Simulation summary

formula; case; theory; remark; Bader net atomic charge of the reacting C at the saddle point [e]
bare Ru(0001); "reaction Ru(chd)(CO)3 → Ru(chd)(CO)2* + CO* (Ru(chd)(CO)3 = tricarbonyl(1,3-cyclohexadiene)ruthenium) at a full inhibitor layer of ethanol (bound by EtOH → C2H5O* + ½ H2; 5.7 per nm²), 1.57 nm² cell"; r2SCAN+rVV10; the inhibitors move aside, over an unknown barrier; 0.72